| compound | system | method | remark | result |
|---|---|---|---|---|
| polar Pca2₁ Hf0.5Zr0.5O2 containing La on 12.5% of cation sites together with compensating O-site vacancies on 3.12% of O sites | (111) film, εxx = εyy = +2%, single SQS cell (Hf14Zr14La4O62) | r2SCAN+rVV10 | the polar phase is strongly distorted | ⟨Z*⟩ of La 4.24 e; ⟨Z*⟩ of Hf 5.24 e; ⟨Z*⟩ of Zr 5.24 e; ⟨Z*⟩ of O -2.64 e |
| tetragonal (P42/nmc) HfO2 with La on 6.25% of the cation sites and compensating vacancies on 1.56% of the O sites | clamped to the polar phase's (111) plane at -1% biaxial strain, in its own lowest orientation, one quasi-random Hf30La2O63 cell | r2SCAN+rVV10 | the tetragonal cell is distorted, and is tetragonal only on average | ⟨Z*⟩ of La 4.22 e; ⟨Z*⟩ of Hf 5.22 e; ⟨Z*⟩ of O -2.62 e |
| monoclinic (P21/c) ZrO2 with La on 6.25% and Si on 3.12% of cation sites and compensating vacancies on 1.56% of O sites | fully relaxed, single Zr29La2SiO63 SQS | r2SCAN+rVV10 | the monoclinic phase is strongly distorted | ⟨Z*⟩ of La 4.26 e; ⟨Z*⟩ of Zr 5.26 e; ⟨Z*⟩ of Si 4.03 e; ⟨Z*⟩ of O -2.62 e |
| polar orthorhombic (Pca21) HfO2 with La on 6.25% of the cation sites and Nb on 6.25% of the cation sites | (001) film, εxx = εyy = 0%, single SQS cell (Hf28La2Nb2O64) | r2SCAN+rVV10 | - | ⟨Z*⟩ of La 4.34 e; ⟨Z*⟩ of Hf 5.24 e; ⟨Z*⟩ of Nb 6.17 e; ⟨Z*⟩ of O -2.62 e |
| polar orthorhombic (Pca21) ZrO2 with La on 6.25% of the cation sites, Ge on 3.12% of the cation sites and compensating vacancies on 1.56% of the O sites | stress-free, one quasi-random Zr29La2GeO63 cell | r2SCAN+rVV10 | - | ⟨Z*⟩ of La 4.33 e; ⟨Z*⟩ of Zr 5.35 e; ⟨Z*⟩ of Ge 3.93 e; ⟨Z*⟩ of O -2.66 e |
| monoclinic ZrO2 (P21/c) with compensating vacancies on 1.56% of the O sites and 6.25 cat.% La successively filling adjacent cation planes perpendicular to the b axis of the polar phase | σ = 0, Zr30La2O63 supercell | r2SCAN+rVV10 | - | ⟨Z*⟩ of La 4.31 e; ⟨Z*⟩ of Zr 5.28 e; ⟨Z*⟩ of O -2.65 e |
| (La, Nb) co-doped monoclinic ZrO2 (P21/c) with 3.12% La and 3.12% Nb on the cation sites | fully relaxed, single Zr30LaNbO64 SQS | r2SCAN+rVV10 | - | ⟨Z*⟩ of La 4.33 e; ⟨Z*⟩ of Zr 5.32 e; ⟨Z*⟩ of Nb 6.28 e; ⟨Z*⟩ of O -2.66 e |
| La+P co-substituted HfO2 with the tetragonal P42/nmc structure (cation-site fractions: 9.38% La, 9.38% P) | fully relaxed, single Hf26La3P3O64 SQS | r2SCAN+rVV10 | the tetragonal cell is distorted, and is tetragonal only on average | ⟨Z*⟩ of La 4.26 e; ⟨Z*⟩ of Hf 5.18 e; ⟨Z*⟩ of P 4.10 e; ⟨Z*⟩ of O -2.50 e |